Simulation summary

The etch step (*O)2Si(OH)2 + HCOOH(g) → (*O)Si(OCHO)(OH)2 + *OH (HCOOH breaking the Si-O back bond; once the site has reacted with 1 H2O) on SiO2 (amorphous, OH surface density 4.1/nm²) (Si site with initial Si-O bond lengths of 1.61, 1.63, 1.63 and 1.63 Å, cleavage of the 1.63 Å bond, 1.45 nm² surface cell) was studied in HSE06-D3(BJ)//r2SCAN+rVV10 (remark: not checked against measurements; one patch of a glass that a learned potential made; one site of one small amorphous model; the surface is metastable, as it has a lower form), where its adsorption energy ΔE_ads of the unreacted species (more negative = more strongly bound) equals -0.87 eV, its relative energy of the product (separated reactants = 0) equals 0.01 eV and its net energy change from non-interacting reactants to product at the preferred site among those tested equals -0.18 eV.